Computed values

According to PBE0-D3(BJ)//ωB97X-D3(BJ), the product complex of the gas-phase ligand exchange WOF4 + SiH2Cl2 → WOClF3 + SiH2ClF (singlet) (remark: not checked against measurements) has an enthalpy minus the summed enthalpies of the isolated reactants, all at 298 K of -46.1 kJ/mol.